Computed values

crystal & space group & system & functional & remark & result \\
\hline
gaseous P(tBu) & - & name: (tert-butyl)phosphorus & binary-encounter-Bethe (BEB) theory on G0W0 levels//ωB97X-D3(BJ) & not checked against measurements & Maxwell-averaged electron ionisation rate coefficient ⟨σv⟩ at Te = 2 eV 5.3e-16 m³/s; Maxwell-averaged electron ionisation rate coefficient ⟨σv⟩ at Te = 3 eV 3.9e-15 m³/s; Maxwell-averaged electron ionisation rate coefficient ⟨σv⟩ at Te = 5 eV 2.3e-14 m³/s; Maxwell-averaged electron ionisation rate coefficient ⟨σv⟩ at Te = 10 eV 1.2e-13 m³/s \\
4H-SiC & P63mc & complex formed by a Cl substitutional on C and a Sc substitutional on Si, 4H polytype, charge +1, spin 1/2, on the quasi-cubic site of C and the quasi-cubic site of Si, about Cs symmetry, nucleus: C with 4 Si at 1.87 to 1.89 Å, 3.1 Å from the atom with the most spin & hybrid DFT (HSE06) & - & smallest-magnitude principal value of the ¹³C hyperfine tensor 27.9 MHz; ¹³C hyperfine principal value A2 (intermediate in magnitude) 28.3 MHz; principal ¹³C hyperfine coupling constant of largest magnitude 32.6 MHz; core spin-polarisation contribution to the ¹³C Fermi contact term -0.22 MHz \\
amorphous Ga-Zn-O with Ga:Zn = 5:1 & - & O atom (bonded to 3 Ga and 1 Zn at 1.85 to 2.04 Å), defect-free, quenched sample 4 & LAK on r2SCAN geometries & such values missed their lab check; a learned potential made the glass; the sign means little, as η is near 1 & ¹⁷O quadrupolar coupling constant C_Q -2.87 MHz \\
IrSi & Pnma & Rh interstitial & optB86b-vdW on r2SCAN geometries & not checked against measurements; it pushes an atom of Ir off its site & dissolution energy of Rh, referenced to bulk Rh 1.61 eV \\
N on O's site near the interface of SiO2 on the polar faces of Al0.25Ga0.75N & - & 1.2 Å into the amorphous SiO2 from interface 2, the N face, (000-1), of Al0.25Ga0.75N against SiO2, at a site bonded to 2 Si, Fermi level at the VBM of Al0.25Ga0.75N, against N2 molecules and O2 molecules & HISS & one site in one model; includes a wider rearrangement of the stack; not converged with the cell's size; not checked against measurements & ΔHf (q = +3) 0.56 eV; ΔHf (q = +2) 0.16 eV; ΔHf (q = +1) 1.04 eV \\
the reaction Al(N(CH3)2)(acac)* → Al(N(CH3)2)* + acac* on Al/Cu-terminated θ-CuAl2(101) & - & acac: acetylacetonate & optB88-vdW//rev-vdW-DF2 & this method puts whole depositions too far uphill & ΔE_rxn (species adsorbed separately) 0.84 eV \\
NbSi2 & P6222 & Cr in solid solution, rich limits set by the pure elements or spontaneous vacancies, ignoring other compounds & DFT (r2SCAN) & not checked against measurements & equilibrium Ea for interstitial diffusion from the ground-state site, Nb-rich 3.67 eV; equilibrium Ea for interstitial diffusion from the ground-state site, Si-rich 4.75 eV \\
monoclinic ZrO2 & P21/c & vanadium (V, which isn't a vacancy) on Zr's site, charge -2, spin 3/2, about C1 symmetry, nucleus: V with 6 O at 2.05 to 2.30 Å, part of the defect and with the most spin & r2SCAN on HSE06 geometries & - & ∫(ρ↑ − ρ↓) dV over the atom's Voronoi cell 2.612 electrons \\
a-InGaZnO (In:Ga:Zn = 3:1:1) & - & O atom (neighbours Ga at 1.87 Å (which has 4 O), In at 2.18 Å (5 O), In at 2.26 Å (3 O), In at 2.34 Å (6 O); 2.45 Å from the defect) at an O vacancy (charge 0; the missing O was bonded to 2 In and 1 Ga; nearest metals In at 1.4 Å, Ga at 1.8 Å, In at 2.9 Å, In at 3.3 Å and Zn at 3.5 Å), 1 eV broadening, energy scale calibrated to ZnO's measured peak & LAK with a full core hole on r2SCAN geometries & not checked against measurements; a learned potential made the glass; includes a lasting rearrangement of the glass & X-ray absorption cross-section σ at O K-edge peak 1 of 5 1.03 Mb; absolute height of the 2nd of 5 peaks in the oxygen K-edge absorption spectrum 0.61 Mb; maximum cross-section of the 3rd of 5 peaks in the O K-edge absorption spectrum 0.75 Mb; maximum cross-section of the 4th of 5 peaks in the O K-edge absorption spectrum 0.46 Mb; maximum cross-section of the 5th of 5 peaks in the O K-edge absorption spectrum 0.42 Mb \\
rhombohedral LaAlO3 & R-3c & Mn substitutional on Al, net spin 4 μB at charge 0 and 5 μB at charge -1 & hybrid DFT (HSE06) & such values missed their lab check & free-to-bound emission linewidth at 0 K (hole capture in charge state -1) 0.53 eV \\
reactant complex of the gas-phase abstraction Rh(EtCp)(cod) + OH → Rh(cyclo[C(CHCH3)CHCHCHCH])(cod) + H2O & - & doublet; cod: 1,5-cyclooctadiene & PW6B95-D3(BJ)//ωB97X-D3(BJ) & not checked against measurements & 298 K enthalpy referenced to the isolated reactants -69.7 kJ mol⁻¹ \\
gas-phase ligand exchange Ni(Me-amd)2 + SiH2Cl2 → Ni(Me-amd)Cl + SiH2ClN(C(CH3)(NCH3))(CH3) & - & Me-amd: N,N'-dimethylacetamidinate & r2SCAN-D4//ωB97X-D3(BJ) & not checked against measurements; the saddle lies below the separated products; spin-contaminated; part of the path wasn't followed, so the barrier may be higher & ΔH‡(298 K) from separated reactants on the singlet surface -13.2 kJ mol⁻¹ \\
the gas-phase ligand exchange RuH2F3 + SiH4 → RuH3F2 + SiH3F & - & - & CCSD(T)//ωB97X-D3(BJ) & not checked against measurements; a species has a lower, rearranged form; a species is a high-lying doublet, not what would really form & heat of reaction ΔH at 298 K -262.2 kJ mol⁻¹ \\
reaction HI* → H* + I* on Ir(111) precovered with 1.9 hfac per nm² & - & 1.61 nm² cell, hfac: hexafluoroacetylacetonate & harmonic transition-state theory on RPBE//rev-vdW-DF2 & the saddle is mainly another motion than the bond's breaking & log10 of the rate constant of the forward reaction in s⁻¹ at 200 °C 11.5; log10 of the rate constant of the forward reaction in s⁻¹ at 300 °C 11.7; log10 of the rate constant of the forward reaction in s⁻¹ at 400 °C 11.8; log10 of the reverse rate constant in s⁻¹ at 300 °C, per site at unit coverages 0.9 \\
monoclinic HfO2 & - & complex formed by a S substitutional on O and a H interstitial, on the O site with 3 Hf neighbours at a mean 2.08 Å, net spin 1 μB at charge +2 and 0 μB at charge +1 & DFT (r2SCAN) & it has rearranged away from the named sites; one charge is never the lowest (negative U); such energies were too low in their lab check & photon energy of vertical emission on electron capture at charge +2, if radiative 2.65 eV \\
sapphire (Al2O3) & - & complex formed by a Cl substitutional on O and a Cl substitutional on O, charge +1, spin 1/2, about C1 symmetry, nucleus: Cl with 3 Al at 2.13 to 2.28 Å, part of the defect, 2.86 Å from the atom with the most spin & DD-PBE0 on HSE06 geometries & this charge is never the stable one & eQV_zz/h for ³⁵Cl -17.6 MHz; ∫(ρ↑ − ρ↓) dV over the atom's Voronoi cell 0.000 electrons \\
densified a-SiO2 & - & reaction Si-O + H2 → Si-H + H-O of one molecule with one Si-O bond, at one 1.62 Å bond picked as typical, with the attacked Si bonded to 4 O, and the leaving O to 2 Si at an angle of 137° to the bond & rev-vdW-DF2 on r2SCAN+rVV10 geometries & not checked against measurements; the glass is a bond-switching model & energy of the molecular precursor state relative to the gas-phase molecule plus the empty glass 0.44 eV \\
short-circuited stack of SrO-terminated SrRuO3(001) bottom electrode, tetragonal P4mm BaTiO3 (001) film and Pd(001) top electrode & - & 17 cation planes thick, ending in TiO2, cubic perovskite SrRuO3 and fcc Pd strained to fit the film, abrupt single-domain model, polarized away from the top interface, reached by spontaneous reversal from the opposite polarity, planes counted from the interface that the polarization points away from & r2SCAN+rVV10 & not checked against measurements & out-of-plane polar off-centering of cations relative to anions in cation plane 1 0.09 Å; out-of-plane polar off-centering of cations relative to anions in cation plane 2 0.09 Å; out-of-plane polar off-centering of cations relative to anions in cation plane 3 0.13 Å; out-of-plane polar off-centering of cations relative to anions in cation plane 4 0.11 Å; out-of-plane polar off-centering of cations relative to anions in cation plane 5 0.13 Å; out-of-plane polar off-centering of cations relative to anions in cation plane 6 0.11 Å \\
a single W adatom on Pt(111) with a quarter monolayer of N & - & - & DFT-PBEsol & the same calculation in r2SCAN+rVV10 missed its lab check on metal adatoms; the adatom is metastable, as it's lower once it enters or rearranges the surface; the added element's arrangement is assumed & energy change on adsorbing an isolated atom on the surface (negative if bound) -7.534 eV \\
TiC & Fm-3m & O bound to the Ti vacancy, O next to 5 Ti and 2 C, host C displaced off the lattice sites, including the vacancy's formation, O taken from O2 gas, removed Ti referred to the pure element & r2SCAN+rVV10 on rescaled r2SCAN geometries & not checked against measurements & solution energy E_sol excluding zero-point energy 1.39 eV; solution energy E_sol with r²SCAN ZPE 1.42 eV \\
gas-phase ligand-exchange reaction TaHI4 + AlH3 → TaH2I3 + AlH2I & - & - & ωB97M-V//ωB97X-D3(BJ) & not checked against measurements & heat of reaction ΔH at 298 K -22.9 kJ mol⁻¹; ΔG_rxn (100 °C, 1 bar) -32.4 kJ mol⁻¹; ΔG_rxn (200 °C, 1 bar) -35.6 kJ mol⁻¹; ΔG_rxn (300 °C, 1 bar) -38.9 kJ mol⁻¹; ΔG_rxn (400 °C, 1 bar) -42.3 kJ mol⁻¹ \\
gas-phase ligand-exchange reaction SnCl4 + GeH4 → SnHCl3 + GeH3Cl & - & - & ωB97M-V//ωB97X-D3(BJ) & not checked against measurements & activation enthalpy ΔH‡ at 298 K for the singlet pathway from isolated reactants 145.6 kJ mol⁻¹ \\
otherwise hydrogen-covered germanium (111) surface & - & reaction F* + H* → HF(g) (recombinative desorption) at two neighbouring top atoms (Ge-F and Ge-H), 1.25 nm² cell & r2SCAN+rVV10 & - & zero-point energy difference between transition state and initial state -0.09 eV; ZPE(separated products) − ZPE(initial state) -0.01 eV \\
OSG network (SiCOH) of composition Si22C22O33H66 with as many CH3 groups as silicon atoms & - & reaction Si-O + H2S → Si-SH + H-O of one molecule with one Si-O bond, at one 1.64 Å bond picked for a low transition state, with the attacked Si bonded to 3 O and 1 C, and the leaving O to 2 Si at an angle of 127° to the bond & r2SCAN+rVV10 & not checked against measurements; the glass is a bond-switching model & energy of the molecular precursor state relative to the gas-phase molecule plus the empty glass -0.43 eV \\
wet-etch step in which H3PO4 in water breaks the Mo-O bond of the MoO3 cluster model MoO2(OH)-OMoO2OH & - & 1 further explicit water, etchant at 1 mol/L, a path on which the metal first binds the new group & ωB97M-V/SMD//B3LYP-D4 & this method missed its lab check; the change with temperature is unreliable; the metal has fewer neighbors than in many solids, so may react far more easily than its film; the metal may hold too few waters; ωB97M-V's barriers on metals are below measured ones; forms with a further bridge, which can be much lower, were left out & ΔG‡(80 °C, largest rise from reactants or any earlier minimum) 40.5 kJ mol⁻¹; common logarithm of the transition-state theory (TST) rate per bond per second in 1 molar etchant at 80 °C 6.9; ΔG‡(160 °C, largest rise from reactants or any earlier minimum) 51.1 kJ mol⁻¹; common logarithm of the transition-state theory (TST) rate per bond per second in 1 molar etchant at 160 °C 6.8 \\
intermediate in the aqueous oxidation of the Ge-Si bond of GeH(SiH3)2-SiH3 (a cluster model of SiGe) by H2O2 with HF & - & 3 further explicit waters, etchant at 1 mol/L, its parts already together, multistep oxidation; at this point: with the bond whole & B3LYP-D4/C-PCM & - & Ge(central)–Si(leaving) bond length 2.400 Å \\
indium at the coincidence-lattice interface between the (001) faces of Cu and TiN & - & one solute atom per 0.83 nm², matched at 13:9 surface cells, rotated by 33.7°, TiN strained by 1.5% and 1.5% & DFT-PBEsol & the same calculation in r2SCAN missed its lab check; an idealized interface, with no sites tried inside the TiN & Rice-Wang strengthening energy per solute atom (positive = strengthening, negative = embrittling), solute remaining on the TiN surface 1.34 eV \\
amorphous Si3N4 with 4.3 NH2 and 4.3 NH per nm² & - & etch step (*N)SiF3 + HF(g) + NH3(g) → *NH + NH3(g) + SiF4(g) (HF breaking the last Si-N back bond, with NH3 as the proton's relay; once the site has reacted with 2 HF), at the Si that starts bonded to F at 1.57, F at 1.58, F at 1.59 and N at 1.68 Å, whose 1.68 Å bond breaks, 1.16 nm² cell & r2SCAN+rVV10 & not checked against measurements; its edge-sharing tetrahedra may be unusually reactive; one patch of a glass that a learned potential made; one site of one small amorphous model; the reference surface relaxed to a lower form; the surface is metastable, as it has a lower form & E_rxn (non-interacting products minus non-interacting reactants) -0.77 eV; ΔE_rxn from isolated reactants to adsorbed products (before desorption) -2.13 eV; desorption energy E_des of both gas-phase products 1.35 eV \\
wurtzite GaN & - & complex formed by an As substitutional on N and a Fe substitutional on Ga, charge +1, spin 2, about C3v symmetry, nucleus: Ga with 4 N at 1.94 to 1.95 Å, 3.25 Å from the atom with the most spin, mean of 6 alike & r2SCAN on HSE06 geometries & may be spin-contaminated & e²qQ/h for ⁶⁹Ga -5.60 MHz; ∫(ρ↑ − ρ↓) dV over the atom's Voronoi cell 0.011 electrons \\
Zr_Mo–H_ad defect pair in a free-standing trigonal-prismatic (2H) MoSe2 monolayer & - & - & rev-vdW-DF2 & the same atoms are lower as another defect; not checked against measurements & complex binding energy (neutral defects, positive means attraction) 1.42 eV \\
reaction Rh(hfac)(CO)2* → Rh(CO)2* + hfac* on Rh(211) precovered with 5.6 Al per nm² & - & 1.78 nm² cell, hfac: hexafluoroacetylacetonate & harmonic transition-state theory on rev-vdW-DF2 & this method missed its lab check on clean surfaces' barriers; it may split as it lands; may be too fast, as any rise to the separated fragments isn't counted; DFT didn't follow the whole path & log10 of the rate constant of the forward reaction in s⁻¹ at 200 °C -7.3; log10 of the rate constant of the forward reaction in s⁻¹ at 300 °C -3.7; log10 of the rate constant of the forward reaction in s⁻¹ at 400 °C -1.1 \\
a-InGaZnO (In:Ga:Zn = 1:4:1) & - & O atom (neighbours Ga at 1.84 Å (which has 4 O), Ga at 1.86 Å (4 O), Ga at 2.05 Å (5 O), In at 2.50 Å (7 O)), defect-free, quenched sample 5, 1 eV broadening, energy scale calibrated to ZnO's measured peak & LAK with a full core hole on r2SCAN geometries & such values missed their lab check; a learned potential made the glass & onset energy of the oxygen K-edge NEXAFS spectrum at the 0.25 Mb level 533.13 eV; O K-edge XAS centroid (528–548 eV) 538.84 eV; energy position of peak 1 of 2 in the O K-edge X-ray absorption near-edge structure 535.1 eV; energy of the 2nd of 2 peaks in the O K-edge XANES 540.2 eV \\